[PBEsol] CdGe₂Sn₃Se₆ [C2/m] (remark: doubtful: the cell and its end members may not have kept one structure): mixing energy relative to CdSnSe₂ and GeSnSe₂ in the P4/mmm structure = 7.038 meV per atom